Compound	Case	Theory	Remark	Log10 of the net rate per site in s⁻¹, ignoring competing reactions (150 °C)	Log10 of the net rate per site in s⁻¹, ignoring competing reactions (250 °C)	Log10 of the net rate per site in s⁻¹, ignoring competing reactions (350 °C)
bare Ru(0001)	reaction Ta(NMe2)5 → Ta(NMe2)4* + NMe2* (Ta(NMe2)5 = pentakis(dimethylamido)tantalum) at a full inhibitor layer of butanethiol (bound by BuSH → C4H9S* + ½ H2; 5.7 per nm²), less one molecule per cell,, 1.57 nm² cell, gas at 10 Pa	transition-state theory on r2SCAN+rVV10	not checked against measurements; from a constrained structure, not a true saddle; the final products' energy is unknown; with estimated vibrations	-74.9	-61.9	-53.0
Cu (111), bare	reaction Hf(NMe2)4 → C8H23HfN4* + H* (by C-H scission; Hf(NMe2)4 = tetrakis(dimethylamido)hafnium) at a full inhibitor layer of 1-octanethiol (bound by OctSH → C8H17S* + ½ H2; 6.1 per nm²), A = 1.48 nm², P = 10 Pa	transition-state theory on rev-vdW-DF2//r2SCAN+rVV10	not checked against measurements; a structure isn't fully relaxed; a surface atom is drawn up, over an unknown barrier; from a constrained structure, not a true saddle; its electronic state is in doubt; the final products' energy is unknown; with estimated vibrations	-53.5	-44.3	-38.1